Simulation summary

According to DFT-PBEsol, Eu2CoRu3Si4 [C222] has an energy of mixing from EuRu2Si2 and EuCo2Si2 in the I4/mmm structure of 4.432 meV/atom, a Poisson's ratio (Hill average) of 0.249, a longitudinal speed of sound in a polycrystal of 5.402 km/s, a transverse speed of sound in a polycrystal of 3.122 km/s and an elastic Debye temperature of 406.4 K.